First-principles data

Within r2SCAN+rVV10, ScSe2S (Cmcm, #63) is found to have a plasma frequency along b of 0.38 eV, a plasma frequency along c of 9.01 eV and a highest plasma frequency of any direction of 9.01 eV.

Within r2SCAN+rVV10, NaHf4S7 (R3m, #160) is found to have a plasma frequency along b of 4.12 eV, a plasma frequency along c of 0.38 eV and a highest plasma frequency of any direction of 4.12 eV.

Ta7Nb11Te24 (Pm, #6) was studied in r2SCAN, where its plasma frequency along b equals 2.92 eV, its plasma frequency along c equals 0.37 eV and its ratio of the highest to the middle plasma frequency in r2SCAN equals 7.8.